Computed values

cubic CsBaH3 (Pm-3m) / LAK / conduction-band effective mass 0.51 m₀
CrVO4-type indium vanadate / DFT (PBEsol) (remark: doubtful) / conduction-band effective mass 2.00 m₀